First-principles data

| formula | method | remark | adatom–Cu bond length (shortest) at the lowest-barrier diffusion transition state [angstrom] | transition-state height above the clean surface's topmost atom, for the lowest-barrier hop [angstrom] | Bader charge at the transition state of the lowest-barrier hop [e] | absolute Hirshfeld spin moment of the adatom at the saddle point of the easiest hop [Bohr magnetons] |
|---|---|---|---|---|---|---|
| single Mo atom adsorbed on Cu(110) at a biaxial strain of −1.5% | r2SCAN+rVV10 | functionals disagree on its spin | 2.45 | 1.37 | 0.41 | 3.67 |